Computed values

MoSeTe [R3m, #160] (biaxial ε$_{∥}$ = -3%, (0001) plane) was studied in HSE12, where its computed smallest direct gap equals 2.066 eV.
Within GW (G0W0 from HSE06), GaPbIO6 [P312] (+0.5% biaxial strain in the (0001) plane) is found to have a computed smallest direct gap of 4.765 eV.